First-principles data

crystal & case & functional & shortest bond from adsorbate B to surface B [Å] & shortest bond from adsorbate H to surface B [Å] & longest B-H bond length within the adsorbate [Å] \\
\hline
BH$_3$ adsorbed on Mo(110) with an B precoverage of 23.2 nm⁻² & 1.12 nm² of surface per periodic cell & rev-vdW-DF2 & 1.77 & 1.30 & 1.40 \\